Relaxed structures from a DFT study of Al on Zr's site next to La on Zr's site in ZrO2 (P21/c)

They can include metastable forms, forms that only their symmetry keeps from distorting, and reference structures, such as a clean host or a free molecule. Many lattices were held, and may come from another functional. Learned potentials proposed many of the starting structures, and made any amorphous part.

A supercell with the defect (1 Al, 1 La, 96 O and 46 Zr atoms, charge -1, net moment 1 μB), relaxed in HSE06:
144
Lattice="-4.2917 -10.4497 -5.2508 4.2917 -10.4497 5.2508 -11.1685 5.2249 5.2802" pbc="T T T"
Zr -3.38 -10.208 -3.731
O -4.949 -9.107 -2.76
O -4.489 -6.577 -2.499
O -4.513 -11.782 -2.416
O -2.574 -4.514 -1.874
O -2.583 -14.77 -1.833
O -2.615 -9.553 -1.842
O -7.773 -9.528 -1.805
Zr -6.084 -10.665 -1.487
Zr -6.01 -5.398 -1.504
Zr -3.806 -13.303 -1.061
Zr -3.807 -8.058 -1.095
Zr -8.955 -8.033 -1.072
O -2.097 -17.392 -0.784
O -7.272 -12.162 -0.764
O -2.112 -12.157 -0.779
O -2.07 -6.991 -0.8
O -12.41 -6.948 -0.779
O -7.245 -6.902 -0.764
O -0.201 -19.798 -0.21
O -0.203 -14.429 -0.156
O -5.392 -14.404 -0.095
O -10.517 -9.176 -0.113
O -5.388 -9.168 -0.119
O -0.224 -9.195 -0.13
O -10.531 -3.969 -0.112
O -5.389 -3.962 -0.051
O -0.22 -4.004 -0.109
O -10.08 -6.495 0.142
O -4.893 -6.49 0.136
O -4.957 -11.717 0.158
O -3.049 -13.978 0.795
O -8.197 -8.717 0.817
O -3.053 -8.744 0.799
O -13.364 -3.519 0.81
O -8.209 -3.504 0.812
O -2.931 -3.499 0.92
Zr -1.36 -18.073 1.108
Zr -6.509 -12.847 1.133
Zr -1.354 -12.828 1.099
Zr -11.655 -7.63 1.111
Zr -6.48 -7.59 1.113
Zr -1.344 -7.608 1.109
Zr -11.63 -2.406 1.1
Zr -6.478 -2.389 1.106
Zr -1.269 -2.383 1.254
Zr 0.924 -15.494 1.511
Zr -9.394 -10.221 1.541
Zr -4.279 -10.224 1.534
Zr 0.892 -10.213 1.52
Zr -9.396 -5.005 1.542
Zr -4.226 -4.957 1.533
Zr 0.926 -5.017 1.523
Zr -4.242 -15.464 1.551
Zr -4.261 0.248 1.554
O -7.688 -11.327 1.848
O -2.528 -6.122 1.849
O -2.536 -16.593 1.853
O -2.64 -11.383 1.851
O -12.839 -6.132 1.865
O -7.695 -6.127 1.872
O -7.691 -0.89 1.851
O -2.555 -0.9 1.871
O -0.672 -14.356 2.422
O -5.805 -14.336 2.523
O -10.958 -9.118 2.511
O -5.834 -9.09 2.523
O -0.648 -9.062 2.502
O -10.964 -3.895 2.521
O -5.808 -3.867 2.544
O -5.814 1.357 2.516
O -0.334 -11.635 2.619
O -0.607 -3.891 2.562
O -5.357 -17.011 2.766
O -10.505 -11.823 2.768
O -5.382 -11.793 2.779
O -10.506 -6.577 2.768
O -5.361 -6.551 2.771
O -0.194 -6.553 2.764
O -10.482 -1.358 2.763
O -5.362 -1.336 2.778
O -8.634 -14.776 3.426
O -3.461 -14.768 3.428
O 1.702 -9.562 3.421
O -3.508 -9.524 3.423
O -8.628 -4.324 3.431
O -8.643 0.908 3.428
O -8.642 -9.553 3.457
O -3.484 -4.334 3.463
Zr -6.932 -15.907 3.742
Zr -12.061 -10.682 3.749
Zr -1.829 -10.633 3.73
Zr -12.071 -5.453 3.744
Zr -12.044 -0.263 3.748
Zr -6.936 -0.213 3.74
Zr -6.94 -10.681 3.761
Zr -1.772 -5.457 3.751
Zr -6.923 -5.439 3.752
La 0.724 -13.081 4.072
Zr 0.497 -8.073 4.14
Zr -9.865 -13.338 4.175
Zr -4.673 -13.286 4.163
Zr -9.829 -8.053 4.185
Zr -4.709 -8.047 4.176
Zr -9.826 -2.842 4.175
Zr -4.685 -2.835 4.182
Zr -9.877 2.411 4.157
O -8.118 -12.197 4.458
O -2.978 -12.158 4.472
O -8.135 -6.904 4.534
O -2.981 -6.934 4.476
O -8.12 -1.712 4.481
O 2.848 -11.872 4.587
O -1.105 -9.123 5.117
O -6.252 -9.182 5.158
O -6.25 -3.962 5.163
O -10.943 -11.776 5.402
O -5.785 -11.723 5.392
O -0.712 -11.599 5.413
O -10.933 -6.507 5.379
O -5.798 -6.501 5.414
O -0.637 -6.48 5.389
O -10.919 -1.306 5.416
O -5.795 -1.263 5.398
O -10.744 3.756 5.623
O -9.03 1.668 6.047
O -9.083 -8.704 6.113
O -3.91 -8.735 6.052
O 1.23 -8.731 6.05
O -9.05 -3.522 6.051
O -3.936 -3.496 6.084
Zr -7.375 -7.572 6.434
Zr -2.198 -7.613 6.354
Zr -7.353 -2.393 6.371
Zr -5.104 -10.222 6.795
Zr -5.129 -5.028 6.824
O -8.507 -11.38 7.053
O -3.4 -6.121 7.098
O -8.548 -0.917 7.117
O -8.604 -6.145 7.249
O -6.677 -9.084 7.781
O -6.761 -3.918 7.783
O -6.236 -6.49 8.063
Al -7.817 -5.203 8.776
